Compound & Space group & System & Method & Result \\
\hline
In₂PAs(11-20) surface & R3m, rhombohedral & film 8.6 angstroms in thickness & r2SCAN+D3(BJ) & ionization energy 5.3 eV \\
Rb₂Pd₃Se₄(010) surface & Fddd, orthorhombic & film 5.7 angstroms in thickness & r²SCAN & ionization energy 3.6 eV \\
nickel monoaluminide (NiAl) & R-3m, rhombohedral & (11-20) surface, film 6.8 angstroms in thickness & LDA & surface formation energy 2.1 J/m2 \\
TiGe₂O₆ & C2/c, monoclinic & - & r²SCAN & mean nearest-neighbour (NN) distance of titanium for a coordination number of 6 1.982 Å \\